r²SCAN+rVV10 run on hydroxylated monoclinic HfO2(001) (7.6 bridging OH per nm²) with adsorbed TiCl4, molecular adsorption, coverage 0.95 nm⁻² finished: substrate deformation energy E_def,sub = 1.44 eV, adsorbate distortion energy = 1.95 eV, ΔE_int of the deformed adsorbate and slab = -5.57 eV, E_ads,nl (nonlocal dispersion part of the adsorption energy) = -0.61 eV, change in vibrational zero-point energy (ZPE) due to adsorption = 0.03 eV, highest normal-mode wavenumber of the adsorbate in the harmonic approximation = 437 cm^-1